First-principles data

## amorphous multicomponent oxide with In, Ga and Zn cations in a mole ratio of 2:1:1, O atom (bonded to 1 In and 2 Ga; to 2 In and 2 Ga without the defect; 2.57 Å from the defect) at an O vacancy holding two H (charge +2; as one H on metal and a hydroxyl; the missing O was bonded to 2 Ga and 1 Zn; nearest metals Ga at 1.8 Å, Ga at 1.9 Å, Zn at 2.1 Å, Ga at 2.5 Å and Ga at 3.7 Å)
LAK on r²SCAN geometries results
remark: such values missed their lab check; a learned potential made the glass
¹⁷O QCC (C_Q): 4.01 MHz

## amorphous InGaZnO₄ (a-InGaZnO₄), O atom (bonded to 1 In, 1 Ga and 2 Zn; 2.86 Å from the defect) at an O vacancy holding one H (charge +1; as H on metal; the missing O was bonded to 1 In, 1 Ga and 2 Zn; nearest metals Ga at 2.0 Å, Zn at 2.2 Å, Zn at 2.4 Å, In at 3.0 Å and Ga at 3.1 Å)
r²SCAN results
remark: such values missed their lab check; a learned potential made the glass
¹⁷O QCC (C_Q): 3.12 MHz
quadrupolar asymmetry: 0.62

## amorphous Ga-Zn-O with Ga:Zn = 5:1, O atom (bonded to 3 Ga; 3.80 Å from the defect) at interstitial H (charge -1; as H on metal; nearest metals Ga at 1.5 Å, Ga at 2.0 Å, Ga at 3.2 Å, Zn at 3.3 Å and Ga at 3.6 Å)
HSE06 on r²SCAN geometries results
remark: such values missed their lab check; a learned potential made the glass; usually not the lowest form at this charge; includes a lasting rearrangement of the glass
¹⁷O QCC (C_Q): 4.64 MHz

## amorphous In-Ga oxide (In:Ga = 1:2), O atom (bonded to 1 In and 2 Ga; 2.90 Å from the defect) at an O vacancy holding two H (charge 0; as two H on metals; the missing O was bonded to 1 In and 2 Ga; nearest metals Ga at 1.9 Å, In at 2.4 Å, In at 3.1 Å, Ga at 3.3 Å and Ga at 3.4 Å)
r²SCAN results
remark: such values missed their lab check; a learned potential made the glass; includes a lasting rearrangement of the glass
¹⁷O QCC (C_Q): 5.77 MHz
quadrupolar asymmetry: 0.52

## amorphous multicomponent oxide with In, Ga and Zn cations in a mole ratio of 5:1:3, O atom (bonded to 2 In and 2 Zn; 3.14 Å from the defect) at an O vacancy (charge +2; the missing O was bonded to 3 In and 1 Zn; nearest metals In at 2.3 Å, In at 2.7 Å, Zn at 2.7 Å, In at 2.8 Å and In at 3.4 Å)
LAK on r²SCAN geometries results
remark: such values missed their lab check; a learned potential made the glass; includes a lasting rearrangement of the glass
¹⁷O QCC (C_Q): 2.81 MHz

## amorphous multicomponent oxide with In, Ga and Zn cations in a mole ratio of 2:3:1, O atom (neighbours Ga at 1.89 Å (which has 5 O), Ga at 1.89 Å (5 O), In at 2.21 Å (6 O); 2.42 Å from the defect) at interstitial H (charge -1; as H on metal; nearest metals Zn at 1.6 Å, Ga at 1.9 Å, Zn at 2.3 Å, Ga at 2.8 Å and Ga at 3.0 Å)
r²SCAN results
remark: such values missed their lab check; a learned potential made the glass; usually not the lowest form at this charge
¹⁷O QCC (C_Q): -3.89 MHz
quadrupolar asymmetry: 0.58

## amorphous multicomponent oxide with In, Ga and Zn cations in a mole ratio of 3:1:2, O atom (bonded to 2 In and 1 Zn; 3.47 Å from the defect) at an O vacancy holding one H (charge +1; as H on metal; the missing O was bonded to 1 In and 3 Zn; nearest metals Zn at 2.0 Å, In at 2.1 Å, Zn at 2.4 Å, Zn at 2.5 Å and Zn at 3.4 Å)
HSE06 on r²SCAN geometries results
remark: such values missed their lab check; a learned potential made the glass
¹⁷O QCC (C_Q): 5.83 MHz

## amorphous multicomponent oxide with In, Ga and Zn cations in a mole ratio of 2:2:1, O atom (bonded to 1 In, 2 Ga and 1 Zn at 1.93 to 2.16 Å), defect-free, quenched sample 3
r²SCAN results
remark: such values missed their lab check; a learned potential made the glass
¹⁷O QCC (C_Q): 3.62 MHz
quadrupolar asymmetry: 0.58

## amorphous multicomponent oxide with In, Ga and Zn cations in a mole ratio of 1:1:4, O atom (bonded to 1 In, 1 Ga and 2 Zn; 2.62 Å from the defect) at interstitial H (charge -1; as a hydroxyl; nearest metals Zn at 2.3 Å, In at 2.6 Å, Ga at 2.7 Å, In at 2.8 Å and Ga at 2.8 Å)
LAK on r²SCAN geometries results
remark: such values missed their lab check; a learned potential made the glass; it may ionize in a larger cell; metals trap two of the electrons, and in HSE06 such forms are almost never as stable as charge +1
¹⁷O QCC (C_Q): 2.15 MHz

## amorphous multicomponent oxide with In, Ga and Zn cations in a mole ratio of 1:3:6, O atom (bonded to 1 Ga and 2 Zn; 3.04 Å from the defect) at interstitial H (charge +1; as a hydroxyl; nearest metals Zn at 2.5 Å, Zn at 2.5 Å, In at 2.7 Å, Ga at 2.9 Å and Zn at 3.0 Å)
HSE06 on r²SCAN geometries results
remark: such values missed their lab check; a learned potential made the glass; the structure isn't a minimum in HSE06
¹⁷O QCC (C_Q): 4.31 MHz

## amorphous In-Zn-O with In:Zn = 1:3, O atom (bonded to 1 In and 3 Zn; to 4 Zn without the defect; 3.23 Å from the defect) at an O vacancy holding two H (charge +2; as one H on metal and a hydroxyl; the missing O was bonded to 1 In and 3 Zn; nearest metals Zn at 1.9 Å, Zn at 1.9 Å, In at 2.4 Å, Zn at 2.5 Å and Zn at 3.0 Å)
r²SCAN results
remark: such values missed their lab check; a learned potential made the glass
¹⁷O QCC (C_Q): -2.18 MHz
quadrupolar asymmetry: 0.41

## amorphous In-Ga-O with In:Ga = 3:1, O atom (bonded to 4 In; 3.44 Å from the defect) at an O vacancy holding one H (charge +1; as H on metal; the missing O was bonded to 3 In; nearest metals In at 2.0 Å, In at 2.1 Å, In at 2.2 Å, In at 3.7 Å and In at 3.7 Å)
LAK on r²SCAN geometries results
remark: such values missed their lab check; a learned potential made the glass
¹⁷O QCC (C_Q): -1.29 MHz

## amorphous multicomponent oxide with In, Ga and Zn cations in a mole ratio of 4:1:1, O atom (bonded to 3 In at 2.11 to 2.21 Å), defect-free, quenched sample 1
r²SCAN with semicore states results
remark: such values missed their lab check; a learned potential made the glass
¹⁷O QCC (C_Q): 4.41 MHz

## amorphous In-Zn-O with In:Zn = 1:5, O atom (bonded to 1 In and 3 Zn; 3.95 Å from the defect) at interstitial H (charge +1; as a hydroxyl; nearest metals Zn at 2.5 Å, Zn at 2.5 Å, Zn at 2.5 Å, Zn at 2.6 Å and Zn at 2.7 Å)
r²SCAN results
remark: such values missed their lab check; a learned potential made the glass; the sign means little, as η is near 1
¹⁷O QCC (C_Q): -1.61 MHz
quadrupolar asymmetry: 0.94

## amorphous multicomponent oxide with In, Ga and Zn cations in a mole ratio of 5:1:6, O atom (neighbours In at 2.11 Å (which has 5 O), In at 2.24 Å (6 O), In at 2.25 Å (5 O), In at 2.26 Å (5 O); 3.46 Å from the defect) at interstitial H (charge -1; as H on metal; nearest metals In at 1.9 Å, In at 2.0 Å, In at 2.2 Å, Zn at 2.9 Å and In at 3.5 Å)
HSE06 on r²SCAN geometries results
remark: such values missed their lab check; a learned potential made the glass; usually not the lowest form at this charge; includes a lasting rearrangement of the glass
¹⁷O QCC (C_Q): -2.30 MHz
quadrupolar asymmetry: 0.82

## amorphous multicomponent oxide with In, Ga and Zn cations in a mole ratio of 1:3:2, O atom (bonded to 2 Ga and 1 Zn; 2.63 Å from the defect) at an O vacancy holding one H (charge +1; as H on metal; the missing O was bonded to 2 Ga and 1 Zn; nearest metals Ga at 1.7 Å, Zn at 1.9 Å, Ga at 2.1 Å, Ga at 2.9 Å and In at 3.5 Å)
HSE06 on r²SCAN geometries results
remark: such values missed their lab check; a learned potential made the glass
¹⁷O QCC (C_Q): 4.87 MHz